Q: What does r2SCAN meta-GGA give for Sn substituting for Si at the coincidence interface of Si-terminated CoSi2(111) with β-Si3N4(0001) (one solute atom per 0.49 nm², matched at 4:1 surface cells, rotated by 0°, Si3N4 strained by -1.2% and -1.2%) (remark: not checked against measurements; an idealized interface, with no sites tried inside the Si3N4; depends on the coverage, as the cell is narrow; the fracture surfaces are metastable; includes a transfer of charge that parted faces wouldn't have)?
A: The free-surface segregation energy from a substitutional site in bulk CoSi2 (negative if bound) (solute on the Si3N4 fracture surface) is -0.98 eV.

Q: What does r2SCAN meta-GGA give for P substituting for Si at the coincidence interface of Si-terminated CoSi2(111) with Ti(0001) (one solute atom per 0.86 nm², matched at 7:12 surface cells, rotated by 10.9°, Ti strained by -2.2% and -2.2%) (remark: not checked against measurements; an idealized interface, with no sites tried inside the Ti; the partner has distorted; the fracture surfaces are metastable; the host has moments that may be an artifact; the interface was relaxed in a higher electronic state; the conductor would break within itself first)?
A: The free-surface segregation energy from a substitutional site in bulk CoSi2 (negative if bound) (solute on the Ti fracture surface) is -0.78 eV.